{"formula": "YHfNi4Ga2", "sg": "P-6m2", "xc": "SOGGA", "density of states N(E) averaged over approximately EF ± 0.2 eV [states/eV per atom]": 0.648}
{"formula": "AlB4N4P", "sg": "R3m", "case": "+1.2% shear strain between [11-20] and [1-100]", "xc": "PBEsol", "density of states N(E) averaged over approximately EF ± 0.2 eV [states/eV per atom]": 0.050, "strain energy per atom [meV/atom]": 0.482, "shear stress component [GPa]": 1.880}